{"compound": "WRu3Al2", "space_group": "P4/mmm, No. 123", "system": "(100)-plane biaxial strain: +2%", "method": "PBEsol", "lowest Γ-point phonon frequency excluding acoustic modes (imaginary reported as negative) [1/cm]": 105.2}
{"compound": "Ti2MoSn", "space_group": "Ama2, No. 40", "method": "MACE-MPA-0 (machine-learned potential)", "lowest Γ-point phonon frequency excluding acoustic modes (imaginary reported as negative) [1/cm]": 86.69}
{"compound": "MgV2Br6", "space_group": "C2/m", "method": "rVV10", "remark": "not the ground state", "lowest Γ-point phonon frequency excluding acoustic modes (imaginary reported as negative) [1/cm]": 55.80}
{"compound": "Cs3Br2I", "space_group": "P-3m1, No. 164", "method": "r²SCAN", "lowest Γ-point phonon frequency excluding acoustic modes (imaginary reported as negative) [1/cm]": 36.40}
{"compound": "Hf2PtSe3STe2", "space_group": "Cm, No. 8", "system": "(001)-plane biaxial strain: +3%", "method": "SevenNet-l3i5+D3(BJ) (machine-learned potential)", "lowest Γ-point phonon frequency excluding acoustic modes (imaginary reported as negative) [1/cm]": 38.57}
{"compound": "Li2HfCl6", "space_group": "P-31m", "system": "on the lattice of Li2HfBr6", "method": "r²SCAN+D3(BJ)", "lowest Γ-point phonon frequency excluding acoustic modes (imaginary reported as negative) [1/cm]": 74.50}
{"compound": "Rb2BaPtO4", "space_group": "I-4m2, No. 119", "system": "at the lattice parameters of K2BaPtO4", "method": "PBEsol", "lowest Γ-point phonon frequency excluding acoustic modes (imaginary reported as negative) [1/cm]": 45.29}
{"compound": "ScInO3", "space_group": "P63/mmc, No. 194", "method": "PBEsol", "lowest Γ-point phonon frequency excluding acoustic modes (imaginary reported as negative) [1/cm]": -145.4}
{"compound": "tetragonal hafnium oxide", "system": "[001]–[110] shear strain: +3.6%", "method": "HSE06", "lowest Γ-point phonon frequency excluding acoustic modes (imaginary reported as negative) [1/cm]": 85.01}
{"compound": "calcium peroxide", "space_group": "Immm, No. 71", "method": "HSE06", "lowest Γ-point phonon frequency excluding acoustic modes (imaginary reported as negative) [1/cm]": 227.9}
{"compound": "Ge4RuP4", "space_group": "P1, No. 1", "system": "(001)-plane biaxial strain: +1.5%", "method": "HSE06", "lowest Γ-point phonon frequency excluding acoustic modes (imaginary reported as negative) [1/cm]": 138.8}
{"compound": "SrCaAu2Zn", "space_group": "Imm2, No. 44", "method": "PBEsol", "lowest Γ-point phonon frequency excluding acoustic modes (imaginary reported as negative) [1/cm]": 56.74}
{"compound": "Na2TlInBr4", "space_group": "P2/m", "system": "-1.5% uniaxial strain along [100]", "method": "PBEsol", "lowest Γ-point phonon frequency excluding acoustic modes (imaginary reported as negative) [1/cm]": 26.88}
{"compound": "aluminum arsenide", "system": "(001)-plane biaxial strain: -0.75%", "method": "r²SCAN", "lowest Γ-point phonon frequency excluding acoustic modes (imaginary reported as negative) [1/cm]": 361.7, "average κ_L at 300 K [W/m-K]": 103.3, "lattice contribution to the thermal conductivity normal to the c axis at 300 K [W/m-K]": 102.4, "c-axis lattice thermal conductivity at 300 K [W/m-K]": 105.1, "lattice thermal conductivity (κ_xx + κ_yy + κ_zz)/3 at 300 K with one isotope per element [W/m-K]": 103.3, "expt.": "unstrained AlAs (F-43m): thermal conductivity 0.8 W/(cm K), or 80 W/(m K) (300 K); unstrained AlAs (zincblende, F-43m): thermal conductivity 91 W/(m K) (298 K), thermal conductivity 0.8 W/(cm K)"}
{"compound": "CuCdAlS3", "space_group": "Cm, No. 8", "system": "(001)-plane biaxial strain: +2%", "method": "MACE-MPA-0 (machine-learned potential)", "lowest Γ-point phonon frequency excluding acoustic modes (imaginary reported as negative) [1/cm]": 60.51}
{"compound": "SnGe5P6", "space_group": "Cm, No. 8", "system": "at 3 GPa", "method": "r²SCAN+D3(BJ)", "lowest Γ-point phonon frequency excluding acoustic modes (imaginary reported as negative) [1/cm]": 68.43}